Calculated properties

Calculations on a C–Ti defect pair (C_S–Ti_Mo) in molybdenite (MoS2) (space group P6_3/mmc) (2H, expt. lattice constants, q = 0, Cs defect symmetry) with r²SCAN yield a mean C–Mo distance (defect C to 2 Mo neighbours) of 1.991 angstrom and a net spin magnetic moment of 0 μ_B. With ωB97M-V/SMD//B3LYP-D4, we obtain for the breaking of the Si-O bond in a cluster model of SiO2, SiF3-OSiH3, on reaction with H3PO4 in the aqueous phase (+1 explicit H₂O, etchant 1 mol/L, alternative associative pathway (not the lowest-barrier one found)) (remark: this method missed its lab check) a Gibbs free energy barrier at 25 °C (largest rise from the reactants or any preceding minimum) of 57.4 kJ mol⁻¹. Calculations on indium vacancy near the interface of (110)-oriented In0.5Ga0.5As with Al2O3 (2.6 Å into the In0.5Ga0.5As from interface 2, lower (110) In0.5Ga0.5As surface against Al2O3, 4 As nearest neighbours) with TASK (remark: one site in one model; includes a wider rearrangement of the stack; the carrier is trapped on other atoms nearby; the defect moves or rebonds away from this site; not converged with the cell's size; a charge may be bound only by the small cell; an unsure charge correction; the same calculation in HSE06 missed its lab check) yield an effective correlation energy U_eff at charge state -2 of -0.49 eV. Calculations on an O atom (bonded to 3 In and 1 Zn; 2.31 Å from the defect) at interstitial H (charge -1; as H on metal; nearest metals In at 1.8 Å, In at 2.2 Å, In at 2.8 Å, In at 3.0 Å and In at 3.3 Å) in amorphous In-Zn oxide (In:Zn = 5:1) with r²SCAN (remark: such values missed their lab check; a learned potential made the glass; the structure isn't a minimum in HSE06; usually not the lowest form at this charge) yield a NQCC C_Q for ¹⁷O of 4.35 MHz and a quadrupolar asymmetry parameter η_Q of 0.49. With r²SCAN+rVV10, we obtain for P at an interstitial site in stibnite Sb2S3 (space group Pnma) a nearest-neighbour P–S distance, charge state +5 of 1.98 angstrom, a nearest-neighbour P–S distance, charge state +3 of 2.06 angstrom, a nearest-neighbour P–S distance, charge state +1 of 2.07 angstrom, a nearest-neighbour P–S distance, charge state -1 of 2.03 angstrom and a nearest-neighbour P–S distance, charge state -3 of 2.07 angstrom. Calculations on an ordered monolayer of the alcohol C10H5F17O (R-OH → RO* + ½ H2, R = 1H,1H,2H,2H-perfluorodecyl) on bare (0001)-oriented cobalt surface (packing density 3.81 molecules/nm², 2 per supercell) with r²SCAN+rVV10 on rev-vdW-DF2 geometries (remark: not checked against measurements; uncertain by about 0.2 μB) yield a change in the ferromagnetic slab's spin magnetic moment on monolayer formation of 0.5 μB per molecule. With r²SCAN, we obtain for Au incorporated on the Ca sublattice in CaF2 (space group Fm-3m) (remark: the spin is unsure) an unpaired electron number in the q = +3 state of 0.0, an unpaired electron number in the q = 0 state of 1, an unpaired electron number in the q = -1 state of 0.0, an unpaired electron number in the q = -3 state of 0.0 and a local magnetic moment on the Au atom in charge state 0, within its PAW sphere of 0.68 μ_B. Calculations on W on Hf's site in HfO2 (space group Pca21) (net spin 3 μB at charge -1 and 2 μB at charge -2) with DD-r²SCAN (remark: one charge is never the lowest (negative U)) yield a generalised configuration coordinate offset ΔQ between the -1 and -2 charge states of 4.74 amu^½ Å and a maximum ionic displacement between the -1 and -2 charge states of 0.33 angstrom. Calculations on an O atom (neighbours Ga at 1.89 Å (which has 4 O), Ga at 1.97 Å (4 O), In at 2.20 Å (5 O); 1.97 Å from the defect) at an O vacancy (charge +2; the missing O was bonded to 1 In and 2 Ga; nearest metals Ga at 2.0 Å, In at 2.0 Å, Ga at 3.0 Å, Ga at 3.1 Å and Ga at 3.5 Å) in amorphous In-Ga-Zn-O (In:Ga:Zn = 2:3:1) (convolved with a 1 eV broadening function, energies calibrated on the observed peak of ZnO) with LAK with a full core hole on r²SCAN geometries (remark: not checked against measurements; a learned potential made the glass) yield a maximum cross-section σ_max of the 1st of 4 O K-edge absorption peaks of 1.17 Mb, an absolute height of the 2nd of 4 peaks in the oxygen K-edge absorption spectrum of 0.66 Mb, an absolute height of the 3rd of 4 oxygen K-edge absorption peaks of 0.56 Mb and a σ_peak (O K-edge, peak 4 of 4) of 0.47 Mb. Calculations on the reaction O-H* + Si3H8 → O-SiH2(SiH3)* + SiH4 (first ligand exchange) on amorphous SiO2 with 4.1 OH per nm² (1.45 nm² cell) with HSE06-D3(BJ)//r²SCAN+rVV10 (remark: one patch of a glass that a learned potential made) yield a calculated band gap of the thin slab before the reaction step (surface states included) of 7.32 eV, a vacuum-aligned highest occupied eigenvalue of the initial slab of -9.09 eV, a lowest unoccupied orbital energy of the unreacted slab on the vacuum scale of -1.78 eV, a calculated transition-state bandgap of the thin slab with surface states included of 4.26 eV, a calculated band gap of the thin slab after the reaction step (surface states included, any gas-phase product removed) of 6.36 eV and a highest occupied level of the slab relative to the vacuum level after the reaction and removal of any gaseous product of -8.18 eV. With HSE06, we obtain for an Al atom (bonded to 4 O at 1.73 to 1.85 Å; 1.9 Å from the defect's centre; 0.9 Å into the amorphous Al2O3 from the interface) at an O vacancy (charge +2; 0.1 Å into the amorphous Al2O3 from the interface) in a stack of amorphous Al2O3 on bixbyite In2O3(001) (remark: one small model of the interface; includes a wider rearrangement of the stack) a ground-state intrinsic atomic orbital charge q_IAO of Al of 1.34 e. With rev-vdW-DF2, we obtain for an isolated P adatom on the bare InAs(110) surface (remark: the same calculation in r2SCAN+rVV10 missed its lab check on barriers; the adatom is metastable, as it's lower once it enters or rearranges the surface; it may sink or react before it hops; probably depends on the cell's size) an E_d (hopping, easiest direction) of 0.462 eV. Calculations on GaAs (F-43m) with Y on 6.25% of the Ga sites (1.4×10²¹ cm⁻³) (periodic array of neutral dopants, at the undoped r2SCAN lattice, no spin-orbit coupling) with TASK on r²SCAN geometries (remark: not checked against measurements) yield a conduction-band velocity normalised to the undoped value, after correction for supercell folding, at the energy to which one electron per dopant would fill the band of 0.94, a spectral weight of the unfolded conduction band at the hypothetical E_F for n = N_dopant of 80 %, an yttrium admixture in the conduction band at the level reached if each dopant gave one electron of 9.8 % and a projected weight of the undoped conduction band on the atom to be replaced, at the level one electron per dopant would reach of 3.9 %. Calculations on thermal ALD of ScSi on Sc/Si-terminated ScSi(010) (axes c < a < b) from Sc(acac)3, then SiH3CH3 (doses: 10 Pa for 2 s then 100 Pa for 10 s, with 5 s purges, acac: acetylacetonate) with a mean-field microkinetic model on optB88-vdW//rev-vdW-DF2 (worse than guessing on published processes) (remark: this model missed its lab check; the model has no silicide that is richer in Si; the precursor already loosens a ligand as it lands; the model has no sink for the precursor's carbon, so any that stays limits growth; no growth of ScSi, with solid SiC favoured; that may be false, as this functional puts deposition too far uphill) yield a net areal density of Sc atoms added per cycle at 200 °C of 0.00 atoms/nm² and a net areal density of Sc atoms added per cycle at 400 °C of 0.00 atoms/nm². With BEEF-vdW on rev-vdW-DF2 geometries, we obtain for an ordered monolayer of the alcohol C10H5F17O (R-OH → RO* + ½ H2, R = 1H,1H,2H,2H-perfluorodecyl) on bare Al(111) (2.9 molecules per nm², 1 per cell) (remark: this kind of calculation missed its lab check; such changes were mostly too negative; a thicker slab binds a little more weakly) a work function shift relative to the uncoated surface of -0.61 eV. Calculations on an isolated Co adatom on the bare InP(110) surface (adsorbate–surface reactions permitted) with HSE06+D3(BJ)//r²SCAN+rVV10 (remark: the same calculation in r2SCAN+rVV10 missed its lab check; an atom lies within the surface; it reacts with the surface, and a lower structure may well be missing) yield an adsorption energy relative to the isolated gas-phase atom (positive = exothermic) of 2.81 eV. With r²SCAN+rVV10, we obtain for one NO molecule in TiSi2O6 glass (at one cell's bottleneck, in a ring of 3 Ti, 4 Si and 7 O atoms, centred 1.97 Å from the nearest atom of the undisturbed glass, closest contact N to O 2.40 Å, at the transition state) (remark: a learned potential made the glass; the search can miss sites where the gas takes an electron or reacts) a net AIM charge on the molecule of -0.02 e, a spin population on the molecule normalised to that of the free molecule of 0.95, a molecular bond length of 1.165 angstrom, a max. atomic displ. (host atoms) of 0.48 angstrom and a deformation energy of the glass of 0.36 eV. With PBE0-D3(BJ) on r²SCAN+rVV10 geometries, we obtain for one H2O molecule in GeO2 glass (at the minimum-energy site of one simulation cell, centre 2.4 Å from the closest atom of the guest-free glass, closest contact H···O = 1.77 Å) (remark: not checked against measurements; a learned potential made the glass) a ΔE_sol (free gas → dissolved state, negative if exothermic) of -0.77 eV. With rev-vdW-DF2, we obtain for the band of the antisymmetric As-Cl stretch of Cl bonded to As (one mode per cell) at the reacting site after the step AsCl3(g) → AsCl2* + Cl* (at the two atoms of one dimer (bare Si and bare Si)) on otherwise Cl-terminated Si(001)-2×1 (slab model with a cell area of 2.4 nm²) (remark: not checked against measurements; the product may have lower forms) an infrared intensity I_⊥ (per cell, field perpendicular to the surface plane) of 0.8 km/mol. With r²SCAN, we obtain for a Ga dangling bond (backed by three N) with added F near the interface of Si3N4 on GaN(1-100) (0.6 Å into the GaN from interface 1) (remark: one site in one model; a metastable level in HSE06; a lower structure may be missing; the passivant also bonds to other atoms; the carrier is trapped on other atoms nearby; the same calculation in HSE06 missed its lab check) an E_t − E_v (+1/0), GaN of 0.77 eV. With ωB97X-D3(BJ), we obtain for the vapor-phase oxidative addition (OA) step Ru(CH2CHCHCH2)(CO)2 + HBr → RuH(CH2CHCHCH2)Br(CO)2 (remark: a species has a lower, rearranged form) an interatomic distance of the former Br–H bond in the product of 2.90 angstrom, a Mayer bond order of the broken Br-H bond in the product of 0.00, a product Ru-Br bond length (bond formed by the reaction) of 2.55 angstrom, a Mayer bond order (MBO) of the newly formed Ru–Br bond in the product of 0.71, a product Ru-H bond length (bond formed by the reaction) of 1.57 angstrom and a Mayer bond order (MBO) of the newly formed Ru–H bond in the product of 0.86. With PBEsol on r²SCAN geometries, we obtain for dissolved Re in MoSi2 (space group I4/mmm) (rich limits set by the pure elements or spontaneous vacancies, ignoring other compounds) (remark: not checked against measurements; may not be converged with the cell's size; this route is in doubt) an equilibrium activation energy for diffusion by the interstitial mechanism, relative to its most stable site (Mo-rich limit) of 8.62 eV and an equilibrium activation energy for diffusion by the interstitial mechanism, relative to its most stable site (Si-rich limit) of 10.42 eV. Calculations on the gas-phase ligand exchange Ru(acac)2(CO)2 + BH3 → RuH(acac)(CO)2 + BH2OC(CH3)(CHC(CH3)(O)) (acac: acetylacetonate) with transition-state theory with Eckart tunneling on PBE0-D3(BJ)//ωB97X-D3(BJ) (ωB97X-V for some structures) (remark: not checked against measurements; overstated, as the saddle lies below the reactants) yield a log₁₀[k_∞(100 °C)/(cm³ molec⁻¹ s⁻¹)] of -10.8, a log₁₀[k_∞(200 °C)/(cm³ molec⁻¹ s⁻¹)] of -11.4, a log₁₀[k_∞(300 °C)/(cm³ molec⁻¹ s⁻¹)] of -11.8 and a log₁₀[k_∞(400 °C)/(cm³ molec⁻¹ s⁻¹)] of -12.0. Calculations on a C atom (in C5H8N2; bonded to H, C and N; one of 2 alike) of reacted 1,3-dimethylimidazol-2-ylidene (turned into C5H8N2O (with O from the slab, with no bond to the surface)) on bare Cu2O(111) surface (surface concentration Γ = 0.81 nm⁻²) with PBEsol ΔSCF on r²SCAN+rVV10 geometries (remark: its lab check passed, but had no case like this; another termination may be more stable; the surface is metastable, as it has a lower form; includes a rearrangement of the slab; other products may be lower; less sure, as electrons probably drifted into a level that the hole pulls down) yield a C 1s core ionization energy (relative to the vacuum level of the surface with no adsorbate, calibrated using one experimental peak) of 291.38 eV. Calculations on RuH(PF3)2/RuAl(110) with mixed Al/Ru termination with r²SCAN+rVV10//rev-vdW-DF2 (remark: the same calculation in rev-vdW-DF2 missed its lab check; some starts fell apart, so it may be short-lived; the slab's lower magnetic state isn't used) yield a formation energy relative to Ru(s), HF(g), PH3(g) and H2(g) of -5.81 eV. With ωB97M-V/SMD//B3LYP-D4, we obtain for the oxidation of the Si-H bond of SiF3-H by H2O2 in aqueous HCl (3 additional explicit water molecules, 1 M preassociated etchant, stepwise oxidation) (remark: this method missed its lab check) a gas-phase electronic component of the free-energy barrier at 25 °C of 110.4 kJ mol⁻¹, an implicit-solvent correction to the activation free energy at 25 °C of -63.8 kJ mol⁻¹, a ΔZPE‡ at 25 °C of -0.5 kJ mol⁻¹, a thermal contribution to the activation enthalpy (excluding zero-point energy) at 25 °C of -0.2 kJ mol⁻¹ and an entropic component of the activation free energy (−TΔS, 25 °C) of 50.1 kJ mol⁻¹. Calculations on the reaction TiCl4 → TiCl3* + Cl* (dissociative adsorption) on bare Ge(100) with asymmetric dimers in a p(2×2) arrangement (1.28 nm² simulation cell) with HSE06-D3(BJ)//r²SCAN+rVV10 (remark: not checked against measurements) yield a precursor-state adsorption energy before reaction (negative = bound) of -1.41 eV, an E(product) − E(separated reactants) of -1.59 eV and a ΔE_rxn from the separated reactants to the product, at the most favourable site found of -1.63 eV. Calculations on an O atom (neighbours Ga at 1.81 Å (which has 4 O), Ga at 1.83 Å (4 O), Zn at 2.04 Å (4 O); 2.28 Å from the defect) at an O vacancy (charge +2; the missing O was bonded to 1 Ga and 3 Zn; nearest metals Zn at 2.0 Å, Zn at 2.3 Å, Zn at 2.5 Å, Ga at 3.2 Å and Ga at 3.2 Å) in amorphous gallium-zinc oxide (1:1 Ga:Zn) with LAK with a full core hole on r²SCAN geometries (remark: such values missed their lab check; a learned potential made the glass; includes a lasting rearrangement of the glass) yield a defect-induced shift of the same atom's O K-edge onset of 0.38 eV and a shift of the intensity-weighted mean energy of the O K-edge absorption vs. the same atom with the defect absent of 0.59 eV. With HSE06, we obtain for oxygen vacancy in amorphous In–Y–O (In:Y = 5:1) (O site adjacent to 3 × In, average of 5 such sites) (remark: a learned potential made the glass; not checked against measurements) an E_a,min (single vacancy hop, q = +2) of 0.70 eV. With r²SCAN, we obtain for an O atom (neighbours Ga at 1.83 Å (which has 3 O), Zn at 1.95 Å (4 O), Zn at 2.09 Å (4 O), In at 2.39 Å (5 O); 2.63 Å from the defect) at an O vacancy with one H 4.0 Å away (charge 0; as H on metal; the missing O was bonded to 2 In and 2 Zn; the metals nearest to the vacant site are Ga at 1.8 Å, In at 2.0 Å, Zn at 2.1 Å, Zn at 2.8 Å and Zn at 3.3 Å) in amorphous In-Ga-Zn-O (In:Ga:Zn = 1:1:2) (remark: a learned potential made the glass; this form is never the stable one in HSE06) a s-projected atomic spin population (PAW sphere) of 0.008 electrons and a spin-up minus spin-down p occupancy of the atom's PAW sphere of 0.098 electrons. Calculations on a shorted capacitor of polar (Pca21) Hf0.5Zr0.5O2 (111) between Pt(111) electrodes (6 cation planes thick, ordered alloy, fcc Pt strained to fit the film, abrupt single-domain model, polarization counted from cubic fluorite, with 1/2 O removed for each outermost cation at its top interface, polarized away from the top interface) with r²SCAN+rVV10 (remark: the same calculation in HSE06 missed its lab check) yield a Φ_n (P pointing away from the interface) of 2.11 eV, an n-type Schottky barrier with polarisation pointing towards the interface of 2.33 eV, a φ_Bp at the interface where P points from the electrode into the film of 2.49 eV and a p-type Schottky barrier with polarisation pointing towards the interface of 2.27 eV. With DD-RSH-CAM, we obtain for Sr incorporated on the Pb sublattice in rock-salt PbSe (space group Fm-3m) (remark: this method missed its lab check) an only thermodynamically stable charge state of 0.00 e.